Computed values

We ran r²SCAN on cubic copper(III) fluoride (space group Im$\bar{3}$, no. 204) and found that its elastic shear modulus is 45.4 GPa, its Young's modulus (Y) is 110 GPa, its Poisson's ratio is 0.21, its crystal density is 4.29 g/cm^3, its bulk modulus −V(∂P/∂V) is 62.2 GPa and its elastic anisotropy (universal index) is 1.8.
When hexagonal Na2 Nb2 O21 P6 (space group P6$_{3}$/m, no. 176) is calculated with r²SCAN, the per-atom electron population of the occupied Nb(4d) states is 2.5, the mean energy of the filled niobium 4d states measured from the valence band edge is -4.83 eV, the per-atom electron population of the occupied P(3p) states is 1.1, the mean energy of the filled phosphorus 3p states measured from the valence band edge is -5.25 eV, the per-atom electron population of the occupied O(2p) states is 5.0 and the mean energy of the filled oxygen 2p states measured from the valence band edge is -2.89 eV.
When WRu2P (space group P4/mmm) is calculated with r²SCAN, the DOS at the Fermi level is 0.39 per eV per atom.
We ran r²SCAN on NpOSe (space group P4/nmm) and found that its E$_{form}$ is -2.74 eV per atom.
When hexagonal Ga1 Nb1 Ni2 (space group P6$_{3}$/mmc, no. 194) is calculated with r²SCAN, the E$_{form}$ is -0.40 eV per atom.
We ran r²SCAN on rhombohedral Ir1 S6 Ti3 (space group R$\bar{3}$, no. 148) and found that its plasma frequency is 2.63 eV, its √⟨v_F²⟩ is 3.10 ×10⁵ m/s, its bulk resistivity × electron mean free path is 22.9 ×10⁻¹⁶ Ω m², its minimum plasma frequency is 2.20 eV, its ω$_{p}$,max is 2.82 eV and its ρλ product along the best axis is 20.1 ×10⁻¹⁶ Ω m².
When monoclinic Ag3 Se2 Te1 (space group P2$_{1}$/m, no. 11) is calculated with r²SCAN+rVV10, the E$_{form}$ is -0.03 eV per atom.
When rhombohedral Ba1 Cl1 S1 Tl1 (space group R3m, no. 160) is calculated with r²SCAN+rVV10, the E$_{form}$ is -1.82 eV per atom.
We ran HSE on tetragonal Ag3 Cs4 F10 (space group I4/mmm, no. 139) and found that its computed E$_{gap}$ is 0.00 eV.
We ran r²SCAN on orthorhombic ordered KLi$_{2}$Sb$_{0.5}$As$_{0.5}$ (space group Pmm2, no. 25) and found that its electron DOS mass m$_{de}$ is 0.29 m_0, its conduction-band effective DOS at 300 K is 4e+18 cm^-3, its ΔE to next CB is 0.62 eV, its effective mass of holes is 0.49 m_0, its hole DOS mass m$_{dh}$ is 1.1 m_0 and its N$_{v}$ at 300 K is 2.9e+19 cm^-3.
We ran r²SCAN on orthorhombic H2 K3 O10 Si3 Tb1 (space group Pnma, no. 62) and found that its avg. Bader vol. (K) is 20.2 Å^3, its avg. Bader vol. (Tb) is 14.0 Å^3, its avg. Bader vol. (H) is 1.5 Å^3, its avg. Bader vol. (Si) is 2.8 Å^3 and its avg. Bader vol. (O) is 17.7 Å^3.
When cubic La12 Ni6 Zn1 (space group Im$\bar{3}$, no. 204) is calculated with r²SCAN, the per-atom electron population of the occupied La(5d) states is 2.3, the E$_{F}$-referenced center of mass of the occupied La 5d partial DOS is -1.56 eV, the per-atom electron population of the occupied La(4f) states is 0.2, the E$_{F}$-referenced center of mass of the occupied La 4f partial DOS is -1.42 eV, the per-atom electron population of the occupied Ni(3d) states is 8.8 and the E$_{F}$-referenced center of mass of the occupied Ni 3d partial DOS is -2.14 eV.
When MgZr2Cu2 (space group P4/mbm) is calculated with r²SCAN, the volume dependence of the magnetic moment, ∂ln m/∂ln V is 1.36 and the bulk modulus −V(∂P/∂V) is 106 GPa.
When monoclinic Co1 Ir2 Ni1 (space group C2/m, no. 12) is calculated with r²SCAN, the DOS at E$_{F}$ with SOC is 1.01 per eV per atom and the cohesive energy per atom with spin-orbit coupling (SOC) is 5.48 eV per atom.
When monoclinic C1 Ge12 Y20 (space group P2/m, no. 10) is calculated with r²SCAN, the mean atomic volume is 24.5 Å3/atom.
When monoclinic Mn1 Zr2 (space group C2/m, no. 12) is calculated with r²SCAN, the E$_{form}$ is -0.01 eV per atom.